Computed values

Ti-doped tetragonal HfO₂ (P42/nmc) with 12.5% of the cation sites substituted (in-plane lattice fixed to the polar phase's (001) plane at -2% biaxial strain, most stable orientation of this phase, one Hf₂₈Ti₄O₆₄ special quasirandom structure) was studied in DFT (LDA) (remark: not checked against measurements; the tetragonal cell is distorted, and is tetragonal only on average), where its mean optical permittivity equals 5.36.
the gas-phase reaction BCl2(NHtBu) → BCl2 + NHtBu was studied in a collision-limit estimate on PBE0-D3(BJ) (remark: not checked against measurements), where its log10 of an upper bound on the high-pressure rate constant in s⁻¹ (200 °C) equals -37.8, its log10 of an upper bound on the high-pressure rate constant in s⁻¹ (300 °C) equals -27.7 and its log10 of an upper bound on the high-pressure rate constant in s⁻¹ (400 °C) equals -20.5.
The initial uptake of MoCl5 after the inhibitor 1,3-dimethylimidazol-2-ylidene (100 Pa; a layer with a one-molecule gap in each cell wherever it stays) on bare Mo(110) against amorphous Si₃N₄ having 4.3 NH₂ and 4.3 NH sites per nm² (precursor pressure of 10 Pa) was studied in transition-state theory on rev-vdW-DF2//r²SCAN+rVV10 (no better than guessing on published processes) (remark: this method missed its lab check on sticking probabilities; first steps on ideal surfaces, not a film's selectivity; one patch of a glass that a learned potential made; the limits are for a further step that takes 1 s or no time; the slab has a lower form; this approach missed its lab check on selectivity; uptake on Mo(110) may be too high; uptake on Si3N4 may be too high), where its lower limit of log10 of the uptake rate on Mo(110) over that on Si3N4 (550 °C) equals 0.4 and its upper limit of log10 of the uptake rate on Mo(110) over that on Si3N4 (550 °C) equals 1.4.
A surface Si atom (bonded to 4 Ni and Si, and to Si of the adsorbate; 0.1 Å above the adsorbate-free surface's top heavy atom) beside reacted SiBr4 (split into Br3Si (on Ni and Si) and Br (on Si)) on bare NiSi(010), in the setting Pnma, whose b is the shortest axis (coverage 0.89 per nm²) was studied in r²SCAN+rVV10 (remark: the thin slab distorts; the surface is metastable, as it has a lower form; other products may be lower), where its shortest bond length Si-Ni equals 2.32 Å, its longest bond length Si-Ni equals 2.41 Å, its bond length Si-Si equals 2.45 Å and its bond length Si-Si (to the adsorbate) equals 2.33 Å.
polar orthorhombic Hf₀.₅Zr₀.₅O₂ with Si substituting for 6.25% of the cations (zero external stress, random alloy modelled by one Hf₁₅Zr₁₅Si₂O₆₄ SQS) was studied in DFT (LDA) (remark: not checked against measurements), where its theoretical band gap (counting any defect levels) equals 3.95 eV.
S in place of one Si atom 4.6 Å below the Si-terminated NiSi2(111) surface was studied in BEEF-vdW on rescaled rev-vdW-DF2 geometries (remark: the same calculation in rev-vdW-DF2 missed its lab check on pure metals), where its substitution energy (S taken from gaseous H2S minus H2, Si returned to solid Si) equals 1.31 eV.
Within r²SCAN+rVV10, a zero-bias MIM junction of FE Hf₀.₅Zr₀.₅O₂(001) (Pca2_1) with W(110) on both sides (8 cation planes thick, ordered alloy, bcc W strained to fit the film, abrupt single-domain model, polarization counted from cubic fluorite, with 1/6 O removed for each outermost cation at its top interface, polarized toward the top interface, planes counted from the interface that the polarization points away from) (remark: not checked against measurements) is found to have a density of states at the Fermi level in cation plane 7 of 0.011 per eV per cation and a density of states at the Fermi level in cation plane 8 of 0.24 per eV per cation.
the (11-20) 180° domain wall in wurtzite Al₀.₆₂₅Sc₀.₃₇₅N (armchair inversion domain boundary, single random configuration of 240 sites) was studied in r²SCAN+rVV10, where its mean bond length of Al (inside a domain) equals 1.912 Å, its mean bond length of Sc (inside a domain) equals 2.086 Å, its mean bond length of Al (at the wall) equals 1.909 Å and its mean bond length of Sc (at the wall) equals 2.100 Å.
Within transition-state theory on r²SCAN+rVV10, the reaction O-H* + PCl3 → O-PCl2* + HCl on a-HfO₂ with a surface OH coverage of 6.7 per nm² (surface cell area 1.19 nm², p = 10 Pa) (remark: this method missed its lab check on sticking probabilities; one patch of a glass that a learned potential made; other bonds change too; with estimated vibrations) is found to have a log10 of the prefactor of the reaction from the adsorbed state in s⁻¹ (250 °C) of 10.9 and a log10 of the rate constant of the reaction from the adsorbed state in s⁻¹ (250 °C) of 6.5.
the gas-phase reaction B(iPr)3 → BH(iPr)2 + propene was studied in transition-state theory on ωB97M-V//PBE0-D3(BJ) (remark: not checked against measurements), where its log10 of the high-pressure rate constant in s⁻¹ (200 °C) equals -2.0, its log10 of the high-pressure rate constant in s⁻¹ (300 °C) equals 0.6 and its log10 of the high-pressure rate constant in s⁻¹ (400 °C) equals 2.5.
HfCp(NMe2)3 adsorbed on bare AlN(10-10) (associative (non-dissociative) adsorption at 0.59 nm⁻²) was studied in r²SCAN+rVV10 (remark: not checked against measurements; partly dissociated, with a bond stretched by over 18%; at best metastable, as a reacted form is lower in r2SCAN+rVV10), where its adsorption energy (negative if bound) equals -4.24 eV.
Within r²SCAN+rVV10//rev-vdW-DF2, cyclo[CH2CH2CH2CH2CH2CH2] adsorbed on Al-terminated RuAl(100) (remark: the same calculation in rev-vdW-DF2 missed its lab check on binding energies) is found to have a harmonic free energy of adsorption at 10 Pa (200 °C) of 0.65 eV, a harmonic free energy of adsorption at 10 Pa (300 °C) of 0.86 eV and a harmonic free energy of adsorption at 10 Pa (400 °C) of 1.07 eV.
polar orthorhombic (Pca21) Hf0.5Zr0.5O2 ((001) film at 0% biaxial strain, one quasi-random Hf16Zr16O64 cell) was studied in r²SCAN+rVV10, where its effective coordination number of Hf equals 6.8, its mean bond length of Hf equals 2.133 Å, its effective coordination number of Zr equals 6.8, its mean bond length of Zr equals 2.145 Å, its effective coordination number of O equals 3.4 and its mean bond length of O equals 2.138 Å.
Within ωB97M-V//ωB97X-D3(BJ), the gas-phase dissociation Si(SiMe3)Cl2⁻ → SiCl2⁻ + SiMe3 (remark: not checked against measurements) is found to have a dissociation energy at 0 K of 2.86 eV.
One Xe atom in amorphous organosilicate dielectric (SiCOH) with a CH₂ bridge fraction of 0.25 (model composition Si₃₂C₁₆O₄₈H₃₂) was studied in transition-state theory on r²SCAN on r²SCAN+rVV10 geometries (remark: not checked against measurements; the glass is a bond-switching model; may hold only below about 10^4 Pa; uncertain by an order of magnitude or more; a real film may be far more permeable), where its log10 of the permeability in mol/(m s Pa) (dilute gas, 25 °C, median over 5 cells) equals -45.0.
the bcc Mo(110) / 4 atomic planes of rock-salt TiC(001) / bcc Mo(110) junction (listed from the bottom up, matched at 7:5:7 surface cells, strained by up to 2%, each crystal's close-packed rows turned from the last one's by 9° then 9°) was studied in DFT-r2SCAN (remark: an idealized interface), where its interlayer spacing (between the lower Mo and the TiC) equals 2.14 Å, its shortest Mo-C distance (between the lower Mo and the TiC) equals 2.09 Å and its shortest Mo-Ti distance (between the lower Mo and the TiC) equals 2.59 Å.
An N atom (in Cl3H3MoN2; bonded to H, N and Mo) of the adsorbed product of the step O-MoCl4* + N2H4 → O-MoCl3(NHNH2)* + HCl (earlier: MoCl5 binds at O-H and loses Cl as HCl) on hydroxylated α-cristobalite SiO₂(101) (single silanols, 4.9 OH/nm²) (at a coverage of 0.61/nm²) was studied in PBEsol ΔSCF on r²SCAN+rVV10 geometries (remark: its lab check passed, but had no case like this; the product may have lower forms), where its core-level N 1s binding energy (from the vacuum level of the adsorbate-free surface, calibrated to one measured line) equals 405.78 eV.
Within r²SCAN+rVV10, rutile-type TiO₂ (P42/mnm phase in a (001) film, misfit strain u_m = -2%, referred to ideal rutile axes a ≤ b) (remark: not checked against measurements) is found to have a lattice constant a of 4.492 Å, a lattice constant b of 4.492 Å, a lattice constant c of 2.992 Å and a volume per formula unit of 30.19 Å³.
polar orthorhombic (Pca21) ZrO₂ with Sr on 3.12% of the cation sites and compensating vacancies on 1.56% of the O sites ((001) film, 0% biaxial strain, Zr₃₁SrO₆₃ SQS cell, single domain, axis 1 = long axis, axis 3 ∥ P (fluorite reference)) was studied in DFT (LDA) (remark: not checked against measurements), where its elastic constant C44 equals 83 GPa, its elastic constant C55 equals 85 GPa and its elastic constant C66 equals 116 GPa.
(Be, Si)-codoped w-GaN with Be on 12.5% and Si on 12.5% of cation sites (zero external stress, random alloy modelled by one Ga₃₆Be₆Si₆N₄₈ SQS) was studied in DFT-r2SCAN (remark: not checked against measurements), where its electromechanical coupling kt² equals 0.5 %.
the step in which adsorbed N₂H₄ and adsorbed F react to give adsorbed NH₂NH and adsorbed HF on Ir(111) was studied in harmonic transition-state theory on optB88-vdW//rev-vdW-DF2 (remark: the same calculation in rev-vdW-DF2 missed its lab check on barriers), where its log10 of the backward rate constant in s⁻¹ (300 °C, per site at unit coverages) equals 9.6.
The reaction [C6H13S]* + Ru(tmm)(CO)3 → [C6H13S]Ru(tmm)(CO)2* + CO (Ru(tmm)(CO)3 = tricarbonyl(trimethylenemethane)ruthenium) at a full inhibitor layer of hexanethiol (bound by HexSH → C6H13S* + ½ H2; 6.1 per nm²), less one molecule per cell, on bare Cu(111) slab (surface cell area 1.48 nm², p = 10 Pa) was studied in transition-state theory on rev-vdW-DF2//r²SCAN+rVV10 (remark: not checked against measurements; a structure isn't fully relaxed; from a constrained structure, not a true saddle; the final products' energy is unknown; with estimated vibrations), where its log10 of the net rate per site in s⁻¹, ignoring competing reactions (150 °C) equals -37.7, its log10 of the net rate per site in s⁻¹, ignoring competing reactions (250 °C) equals -30.6 and its log10 of the net rate per site in s⁻¹, ignoring competing reactions (350 °C) equals -25.8.
The reaction NH2* + H* → NH3(g) (recombinative desorption) at two neighbouring top atoms (Ga-NH2 and Ga-H) on otherwise H-covered In0.25Ga0.75N(0001) (H on three top atoms in four, 1.11 nm² cell) was studied in RPBE//r²SCAN+rVV10 (remark: r2SCAN+rVV10 missed its lab check on barriers; one random arrangement of the alloy), where its activation barrier equals 1.22 eV, its reverse barrier (from the adsorbed products) equals 0.56 eV and its overall barrier (largest rise from any state to a later one, desorption included) equals 1.67 eV.
Within HSE06 (relaxed in HSE06), O_i in a-In-Zn-O (In:Zn = 1:1) (at a site where it rests at charge 0 as a peroxide ion, with O bonded to Zn at 2.08 Å, In at 2.18 Å, and O bonded to Zn at 1.96 Å, In at 2.19 Å, Zn at 2.36 Å) (remark: a learned potential made the glass; not checked against measurements, and a related check on crystals missed; one site in one model) is found to have an effective correlation energy U of -0.76 eV.